First-principles data

reaction Rh(C2H4)2(Cp)* → Rh(C2H4)2* + (Cp)* on Rh(100) by harmonic transition-state theory on r²SCAN+rVV10//rev-vdW-DF2 (remark: the same calculation in rev-vdW-DF2 missed its lab check on barriers; an adsorbate's ring lies on the surface, and has nearly left its metal; the barrier may be too low, as DFT didn't follow the whole path) → log10(k_1/s⁻¹), forward step, T = 200 °C 10.0, log10(k_1/s⁻¹), forward step, T = 300 °C 10.5, log10(k_1/s⁻¹), forward step, T = 400 °C 10.9
the reaction cyclo[C(CH3)(NCH3)N(CH3)SiH]* → cyclo[C(CH3)(NCH3)N(CH3)Si]* + H* on Co(0001) by harmonic transition-state theory on RPBE//rev-vdW-DF2 (remark: no saddle was found on the path) → log10(k_1/s⁻¹), forward step, T = 200 °C 13.0, log10(k_1/s⁻¹), forward step, T = 300 °C 13.1, log10(k_1/s⁻¹), forward step, T = 400 °C 13.1, log10 k_b (s⁻¹ per site, unit coverages) at 300 °C 9.9
cleavage reaction N₂H₄(a) → 2 NH₂(a) on the NH-covered Ir(211) facet (9.1 NH per square nanometre), 1.09 nm² cell by harmonic transition-state theory on optB88-vdW//rev-vdW-DF2 (remark: the same calculation in rev-vdW-DF2 missed its lab check on clean surfaces' barriers; the barrier may be too high, as the path starts above the reactants' lowest state; the saddle has no imaginary mode on a rigid slab; the layer rearranges into a higher form than its reference, and a lower one may exist; the barrier may be too low, as DFT didn't follow the whole path) → log10(k_1/s⁻¹), forward step, T = 200 °C 3.7, log10(k_1/s⁻¹), forward step, T = 300 °C 5.3, log10(k_1/s⁻¹), forward step, T = 400 °C 6.4
SiHCl₃* → SiCl₃* + H* elementary reaction on Si-terminated CoSi₂ ((111) facet) with 4.0 cyclopentadienyl groups per nm² preadsorbed, 1.49 nm² cell by harmonic transition-state theory on rev-vdW-DF2 (remark: this method missed its lab check on clean surfaces' barriers; the layer has a lower arrangement that the search missed; the barrier may be too low, as DFT didn't follow the whole path; may be too fast, as any rise to the separated fragments isn't counted) → log10(k_1/s⁻¹), forward step, T = 200 °C -2.2, log10(k_1/s⁻¹), forward step, T = 300 °C 0.4, log10(k_1/s⁻¹), forward step, T = 400 °C 2.3, log10 of the reactive sticking coefficient at 300 °C, neglecting site blocking by the layer -12.1
dissociation of cyclo[CH₂CH₂CH₂CHCHCH]* into chd* and H* on the Pt(111) surface, chd: 1,3-cyclohexadiene by harmonic transition-state theory on RPBE//rev-vdW-DF2 → log10(k_1/s⁻¹), forward step, T = 200 °C 4.0, log10(k_1/s⁻¹), forward step, T = 300 °C 5.6, log10(k_1/s⁻¹), forward step, T = 400 °C 6.8, log10 k_b (s⁻¹ per site, unit coverages) at 300 °C 4.9
elementary step H₂* → 2 H* on the Co/Si-terminated (100) surface of CoSi bearing 8.5 preadsorbed Cl per nm², 1.17 nm² cell by harmonic transition-state theory on r²SCAN+rVV10//rev-vdW-DF2 (remark: the same calculation in rev-vdW-DF2 missed its lab check on clean surfaces' barriers; the surface itself rearranges; the slab's lower magnetic state isn't used) → log10(k_1/s⁻¹), forward step, T = 200 °C 12.5, log10(k_1/s⁻¹), forward step, T = 300 °C 12.6, log10(k_1/s⁻¹), forward step, T = 400 °C 12.7, log10 k_b (s⁻¹ per site, unit coverages) at 300 °C 10.5
Hf(NH₃)Cl(ad) → Hf(HCl)(NH₂)(ad) on HfN(100) (Hf/N-terminated) by harmonic transition-state theory on optB88-vdW//rev-vdW-DF2 (remark: the same calculation in rev-vdW-DF2 missed its lab check on barriers; the path's real top is probably higher; probably too high; only an estimate, as no saddle converged; a reactant or product has no intact minimum) → log10(k_1/s⁻¹), forward step, T = 200 °C -3.6, log10(k_1/s⁻¹), forward step, T = 300 °C -0.7, log10(k_1/s⁻¹), forward step, T = 400 °C 1.3
the reaction Pt(CH2CHCH2)2* → Pt(CH2CHCH2)* + CH2CHCH2* on Si-terminated PtSi(011) (axes b < a < c) precovered with 2.5 H per nm², 1.58 nm² cell by harmonic transition-state theory on RPBE//rev-vdW-DF2 (remark: the saddle is mainly another motion than the bond's breaking; may be too fast, as any rise to the separated fragments isn't counted) → log10(k_1/s⁻¹), forward step, T = 200 °C 11.2, log10(k_1/s⁻¹), forward step, T = 300 °C 11.6, log10(k_1/s⁻¹), forward step, T = 400 °C 12.0, log10 of the reactive sticking coefficient at 300 °C, neglecting site blocking by the layer 0.0
reaction Ru(CH2CHCHCH2)(PhEt)* → Ru(CH2CHCHCH)(PhEt)* + H* on Ru(0001) precovered with 7.5 O per nm², 1.59 nm² cell, PhEt: ethylbenzene by harmonic transition-state theory on rev-vdW-DF2 (remark: this method missed its lab check on clean surfaces' barriers; an adsorbate's ring lies on the surface, and has nearly left its metal; an adsorbed state may be short-lived; the barrier may be far too high, as the path may not begin at the reactant's lowest pose; may be too fast, as any rise to the separated fragments isn't counted) → log10(k_1/s⁻¹), forward step, T = 200 °C 5.2, log10(k_1/s⁻¹), forward step, T = 300 °C 6.5, log10(k_1/s⁻¹), forward step, T = 400 °C 7.4
reaction Ru(tmm)(CO)3* → Ru(CH2C(CH)CH2)(CO)3* + H* on Al-terminated RuAl(100) precovered with 5.0 C2H5 per nm², 1.61 nm² cell, tmm: trimethylenemethane by harmonic transition-state theory on rev-vdW-DF2 (remark: this method missed its lab check on clean surfaces' barriers; may be too fast, as any rise to the separated fragments isn't counted) → log10(k_1/s⁻¹), forward step, T = 200 °C -12.6, log10(k_1/s⁻¹), forward step, T = 300 °C -8.4, log10(k_1/s⁻¹), forward step, T = 400 °C -5.4, log10 of the reactive sticking coefficient at 300 °C, neglecting site blocking by the layer -22.7
SiI₃-elimination step cyclo[C(CH₂CH₃)(SiI₃)CHCHCHCH]* → (EtCp)* + SiI₃* on a Ni/Si-terminated NiSi(010) slab (cell axes ordered b < a < c) by harmonic transition-state theory on rev-vdW-DF2 (remark: this method missed its lab check on barriers; the surface itself rearranges) → log10(k_1/s⁻¹), forward step, T = 200 °C 8.1, log10(k_1/s⁻¹), forward step, T = 300 °C 9.2, log10(k_1/s⁻¹), forward step, T = 400 °C 10.0, log10 of the fraction of gas-phase collisions with the surface that lead to reaction at 300 °C 0.0
(CH₃)₃CNH₂(ads) → (CH₃)₃CNH(ads) + H(ads) on Mo(110) at a PhEt precoverage of 1.7 nm⁻², 1.75 nm² cell, PhEt: ethylbenzene by harmonic transition-state theory on RPBE//rev-vdW-DF2 (remark: the barrier may be too high, as the path starts above the reactants' lowest state; the layer rearranges into a higher form than its reference, and a lower one may exist; the search may have missed a lower arrangement of the layer; may be too fast, as any rise to the separated fragments isn't counted) → log10(k_1/s⁻¹), forward step, T = 200 °C 1.8, log10(k_1/s⁻¹), forward step, T = 300 °C 3.7, log10(k_1/s⁻¹), forward step, T = 400 °C 5.1
SiHI₂* → SiHI* + I* on the Si/Ti-terminated C54-TiSi₂(131) surface (lattice parameters a < b < c) by harmonic transition-state theory on RPBE//rev-vdW-DF2 → log10(k_1/s⁻¹), forward step, T = 200 °C 12.0, log10(k_1/s⁻¹), forward step, T = 300 °C 12.1, log10(k_1/s⁻¹), forward step, T = 400 °C 12.2, log10 k_b (s⁻¹ per site, unit coverages) at 300 °C 4.8
reaction Cu(hfac)2* → Cu(CF3C(O)CC(CF3)O)(hfac)* + H* on Al/Cu-terminated η2-CuAl(001) (axes b < c < a), hfac: hexafluoroacetylacetonate by harmonic transition-state theory on RPBE//rev-vdW-DF2 (remark: it probably has a faster way to split; only an estimate, as no saddle converged; further bonds break past the saddle) → log10(k_1/s⁻¹), forward step, T = 200 °C 0.3, log10(k_1/s⁻¹), forward step, T = 300 °C 2.5, log10(k_1/s⁻¹), forward step, T = 400 °C 4.1, log10 k_b (s⁻¹ per site, unit coverages) at 300 °C 1.9, log10 of the fraction of gas-phase collisions with the surface that lead to reaction at 300 °C 0.0
WSi₂(112) surface reaction HCN* → CH* + N* (tetragonal structure, Si-terminated slab, 14.5 at./nm² of preadsorbed Si), 1.24 nm² cell by harmonic transition-state theory on r²SCAN+rVV10//rev-vdW-DF2 (remark: the same calculation in rev-vdW-DF2 missed its lab check on clean surfaces' barriers; an adsorbed state may be short-lived; the surface itself rearranges; the search may have missed a lower arrangement of the layer) → log10(k_1/s⁻¹), forward step, T = 200 °C 11.7, log10(k_1/s⁻¹), forward step, T = 300 °C 11.9, log10(k_1/s⁻¹), forward step, T = 400 °C 12.0
reaction CuI* → Cu* + I* on Al/Cu-terminated θ-CuAl2(101) by harmonic transition-state theory on rev-vdW-DF2 (remark: this method missed its lab check on barriers) → log10(k_1/s⁻¹), forward step, T = 200 °C 11.8, log10(k_1/s⁻¹), forward step, T = 300 °C 11.8, log10(k_1/s⁻¹), forward step, T = 400 °C 11.9, log10 k_b (s⁻¹ per site, unit coverages) at 300 °C 11.1, log10 of the fraction of gas-phase collisions with the surface that lead to reaction at 300 °C 0.0